Compound & Space group & System & Theory & Result \\
\hline
ordered Mg$_{0.25}$Zn$_{0.75}$O & R3m & +3% [1$\bar{1}$00] uniaxial strain & GGA-PBEsol & a 3.291 Å; unit-cell parameter c 31.29 Å; density 4.944 g/cm^3; mean nearest-neighbour (NN) spacing 1.976 Å; minimum distance from Mg to its nearest neighbors 1.970 Å; maximum distance from Mg to its first-shell neighbors 1.980 Å \\
W$_{2}$MoVS$_{8}$ & Pmm2 & (010)-plane biaxial strain: -3% & GFN1-xTB (tight binding) & average volume per atom 16 A^3/atom \\
NiCu$_{2}$Zn & P4/mmm & - & GGA-PBE & electronic density of states near the Fermi level (within about 0.2 eV) 0.286 states/eV per atom; avg. Fermi velocity v$_{F}$ 6.273 10⁵ m/s \\
CdZn$_{3}$Se$_{2}$Te$_{2}$ & Pm & at 0.5 gigapascals & GGA-PBEsol & computed minimum direct band gap 0.607 eV \\
YGa2Al3N6 & Cm & - & GGA-PBE & electron effective mass m* 0.23 mₑ \\
NbW$_{3}$S$_{2}$Se$_{6}$ & Cm & (001)-plane biaxial strain: +1.6% & GFN1-xTB (tight binding) & ΔE vs. the undeformed cell 3.467 meV atom⁻¹; mean in-plane stress σ$_{∥}$ (positive = tensile) 1.737 GPa \\
In3GaN4 & Pm & - & PET-OMat-S (machine-learned potential) & G$_{VRH}$ 63.11 GPa; isotropic Young's modulus in the Voigt–Reuss–Hill (VRH) scheme 162.5 GPa; ν$_{H}$ 0.287; empirically predicted hardness H$_{V}$ 9.529 GPa; speed of sound (longitudinal, polycrystalline) 5.690 km s⁻¹; shear sound speed (polycrystalline) 3.107 km s⁻¹ \\
ScInAl2O6 & R3 & - & GGA-PBEsol & computed minimum direct band gap 3.520 eV \\